Calculated properties

Within DFT-r2SCAN, Y₄MnZn (P-1, #2) is found to have a states at the Fermi level of 0.79 per eV per atom.
Within DFT-r2SCAN, ScGaGe₂ (I4/mmm, #139) is found to have a unscreened plasma energy of free electrons of 6.27 eV, a least unscreened plasma energy over polarisations of 5.30 eV, a lowest plasmon of 15.53 eV, a plasmonic quality −ε1/ε2 at 633 nm of 0.29, a sunlight absorbed by an opaque piece of 28 % and a daylight through a 10 nm film of 9 %.
Within DFT-r2SCAN, Zr4Al (I4/m) (remark: metallic, and in good metals electrons carry most of the heat) is found to have a bulk over shear modulus of 2.32, a longitudinal sound speed of 5.02 km/s, a transverse sound speed of 2.62 km/s, a mean sound speed of 2.93 km/s, a Debye temperature of 313 K and a minimum lattice thermal conductivity of 0.73 W/(m K).
Within DFT-HSE06, Cr4Se3S3 (R3) is found to have a theoretical band gap of 1.2 eV.
Sr₂LaYSe₄ (P2/m, #10) was studied in r2SCAN+rVV10 (remark: metallic, and in good metals electrons carry most of the heat), where its bulk over shear modulus equals 1.68, its longitudinal sound speed equals 4.56 km/s, its transverse sound speed equals 2.63 km/s, its mean sound speed equals 2.92 km/s, its Debye temperature equals 287 K and its minimum lattice thermal conductivity equals 0.60 W/(m K).
Within r2SCAN+rVV10, C₂₀H₂₀Cl₂N₄PtS₄ (P-1, #2) is found to have a volume of 12 Å³/atom.
Within r2SCAN + SOC, C₁₃H₁₄BClN₄O₄ (P-1, #2) is found to have a valence spin splitting of 0.00 meV, a valence spin splitting coefficient α of 0.00 eV Å, a conduction spin splitting of 0.00 meV and a conduction spin splitting coefficient α of 0.00 eV Å.
Ru₂Rh₃ (C2/m, #12) was studied in DFT-r2SCAN, where its states at the Fermi level per eV per atom of its element (Ru 4d) equals 1.16 and its states at the Fermi level per eV per atom of its element (Rh 4d) equals 0.92.
Within DFT-r2SCAN, La2Pd (Pnma) is found to have an interband ε2 (3 eV) of 8.8 and an interband ε2 (5 eV) of 7.2.
SrSnF₆ (P312, #149) was studied in DFT-r2SCAN, where its bulk modulus equals 26 GPa.
Within r2SCAN+rVV10, RaCd₂P₂ (P-3m1, #164) is found to have a nearest neighbours (Cd–P) of 2.67 Å and a nearest neighbours (Ra–P) of 3.33 Å.
Within DFT-HSE06, CsTlSnCl4 (I4mm) is found to have a theoretical least direct gap of 2.22 eV, a theoretical band gap with spin-orbit coupling of 2.02 eV and a theoretical least direct gap with spin-orbit coupling of 2.02 eV.
Within r2SCAN + SOC, CsKPbO3 (C2/c) is found to have a r2SCAN gap with the coupling of 1.83 eV.
Ca2Rh4CuSb3 (P-4m2) was studied in DFT-r2SCAN, where its width of hyperbolic range equals 0.00 eV and its mean interband ε2 from 800 to 2500 nm equals 33.
TaVRu2Sb2 (Pm) was studied in DFT-r2SCAN, where its distance to the next valence band equals 0.00 eV.
CaGa₂As₂ (R-3m, #166) was studied in r2SCAN + SOC, where its valence spin splitting equals 0.00 meV, its valence spin splitting coefficient α equals 0.00 eV Å, its conduction spin splitting equals 0.00 meV and its conduction spin splitting coefficient α equals 0.00 eV Å.